* Li4GaSbO6 in C2: HSE06 calculated band gap 5.61 eV
* Ho4O7BCl in P21/c: HSE06 (remark: 4f levels left out) calculated band gap 6.47 eV
* alpha-germanium monosulfide: GW (G₀W₀@r²SCAN) calculated band gap 1.83 eV [expt.: band gap = 1.6 eV]
* CrZnF5 in P21/c: HSE06 calculated band gap 4.92 eV
* Au5InSb in P4/mmm: r²SCAN calculated band gap 0.00 eV
* Hf4Ru3Rh in Pmmm: r²SCAN calculated band gap 0.00 eV
* CaAu5Al in I-4m2: HSE06 calculated band gap 0.00 eV
* Ca2MgMoN4 in Pmn21: HSE06 calculated band gap 3.59 eV
* AlYS3 in Ama2: r²SCAN+rVV10 calculated band gap 2.68 eV
* FeNiRb2S4 in Fddd: HSE06 calculated band gap 1.24 eV
* NiMnLaSi2 in I-4m2: r²SCAN calculated band gap 0.00 eV
* V5SbP6O24 in P1: HSE06 calculated band gap 1.48 eV
* Sc2GeTe in P63/mmc: HSE06 calculated band gap 0.00 eV
* AgEuFr2Br6 in Fm-3m: HSE06 calculated band gap 0.69 eV
* SrMoSiO5 in C2/c: HSE06 calculated band gap 1.28 eV
* Fr2LaAgBr6 in Fm-3m: r²SCAN+rVV10 calculated band gap 3.74 eV